Computed values

crystal; symmetry; theory; formation energy per atom [eV/atom]
Sr2NiPdIn2; Pmn21; SevenNet-l3i5 (machine-learned potential); -0.46